Ca6RhPt (P-31c) / vdW-DF-cx / density of states within about 0.4 eV of the Fermi level: 0.519 states/eV per atom
Cs2As3 (No. 69), neutral As interstitial (As_i), Cs-rich case, periodic cell with 30 atoms / r2SCAN+D4 (remark: doubtful: it includes the strain energy of another functional's geometry) / formation energy: 1.89 eV
Co8Ga (No. 139), Zn-on-Co substitution (Zn_Co) (next to 11 Co and 1 Ga), doped with 6.25% zinc / PBEsol+DMFT / largest lasting moment of a d shell in the paramagnet: 0.690 μB / largest instantaneous moment of a d shell: 1.573 μB
Sc4TaP3N2 (No. 44) / r2SCAN meta-GGA (remark: doubtful: the cell and its end members may not have kept one structure) / energy of mixing from Sc4TaN5 and Sc4TaP5 in the Immm structure: 265.0 meV/atom